Calculated properties

HISS run on N vacancy near the interface of a SiO2 layer on top of Si3N4, distance to interface 1 = 1.1 Å, in a-SiO2, Si coordination number 3 (remark: one site in one model; shallow levels aren't counted; the defect moves or rebonds away from this site; probably a metastable form) finished: stable charge with the Fermi level at the VBM of amorphous Si3N4 = 1 e, stable charge with the Fermi level at the CBM of amorphous Si3N4 = -1 e